Calculated properties

GGA-PBEsol predicts that tetragonal Ti₄FeCo₃ (I4/mmm) (I4/mmm order with 42% unlike pairs) has an average volume per atom of 12.6 A^3/atom.

GGA-PBEsol gives rhombohedral Ag₄CuCl₅ (R3m) (+0.8% biaxial strain in the (0001) plane) an average volume per atom of 23.6 A^3/atom.

r2SCAN meta-GGA gives orthorhombic CaPdSn₂ (Cmcm) (at 4 GPa) an average volume per atom of 22.1 A^3/atom.

r2SCAN+D3(BJ) gives orthorhombic IrTeBr (Pmmn) an average volume per atom of 25.4 A^3/atom.